Calculated properties

compound	space group	system	theory	remark	result
monoclinic IGZO	No. 10	technetium dopant on a gallium site, cation-ordered cell, minimum-energy defect configuration for every charge state	HSE06	not checked against measurements	charge-state transition level (+/0) referenced to the VBM 2.72 eV; ∂(ε(+1/0) − E_VBM)/∂P -3 meV/GPa; rate of change with pressure of E_C − E_T for the (+1/0) level 26 meV/GPa
loss of one H atom from adsorbed CH3CNHCH to the Rh(111) surface, leaving CH3CNHC* and H*	-	-	optB88-vdW//rev-vdW-DF2	the same calculation in rev-vdW-DF2 missed its lab check	reaction barrier measured from the adsorbed reactant 0.82 eV